We ran DFT (r2SCAN) on Ta4Cu2N (tantalum copper nitride) (#227) and found that its volume is 14 Å³/atom.

When LaY4As5 (lanthanum yttrium arsenide) (#12) is calculated with r2SCAN+rVV10, the volume is 25 Å³/atom.

We ran DFT (r2SCAN) on the Pd-Au-In compound PdAu7In4 (#2) and found that its volume is 20 Å³/atom.

When the Sc-Mg-Pt compound Sc4Mg3Pt (#123) is calculated with DFT (r2SCAN), the volume is 22 Å³/atom.